When Sc<sub>2</sub>InN<sub>3</sub> (P-3m1) is calculated with PET-MAD-S 1.6 (machine-learned potential), the energy relative to the C2/m order with 44% unlike pairs is -1.115 meV/atom.
When TiWTa<sub>2</sub> (C2/m) (C2/m ordered phase, 67% dissimilar pairs) is calculated with EAM (force field), the energy relative to the C2/m order with 44% unlike pairs is 7.581 meV/atom.
We ran PBE on TaNb2C3 (C2/m) (C2/m order with 50% unlike pairs) (remark: doubtful: it includes the strain energy of another functional's geometry) and found that its energy relative to the C2/m order with 44% unlike pairs is -0.081 meV/atom.
When HfZr<sub>2</sub>N<sub>3</sub> (C2/m) (C2/m ordered phase, 50% dissimilar pairs) is calculated with PBE (remark: doubtful: it includes the strain energy of another functional's geometry), the energy relative to the C2/m order with 44% unlike pairs is 4.484 meV/atom.
When Zr<sub>2</sub>TiN<sub>3</sub> (C2/m) is calculated with PBEsol (remark: doubtful: it includes the strain energy of another functional's geometry), the energy relative to the C2/m order with 44% unlike pairs is -5.730 meV/atom.
When Sc<sub>2</sub>AlN<sub>3</sub> (C2/m) (C2/m ordered phase, 39% dissimilar pairs) is calculated with SCAN (remark: doubtful: it includes the strain energy of another functional's geometry), the energy relative to the C2/m order with 44% unlike pairs is 3.932 meV/atom.